alpha-chromium phosphate was studied in r2SCAN+U shifted to the HSE06 gap, where its photon energy at which the direct absorption coefficient reaches 1 μm⁻¹ equals 4.51 eV, its calculated absorption onset energy minus bandgap equals 0.05 eV, its photon energy at which the direct absorption coefficient reaches 10 μm⁻¹ equals 5.51 eV, its direct optical absorption coefficient α at λ = 589 nm equals 0.00 per μm and its ideal solar cell efficiency η (thickness L = 0.5 μm, direct absorption) equals 0.0 %. C6H8AgN3O2 (space group P21, monoclinic) was studied in r2SCAN+rVV10 shifted to the HSE06 gap, where its photon energy at which the direct absorption coefficient reaches 1 μm⁻¹ equals 5.34 eV, its calculated absorption onset energy minus bandgap equals 0.06 eV, its photon energy at which the direct absorption coefficient reaches 10 μm⁻¹ equals 5.62 eV, its direct optical absorption coefficient α at λ = 589 nm equals 0.00 per μm and its ideal solar cell efficiency η (thickness L = 0.5 μm, direct absorption) equals 0.0 %.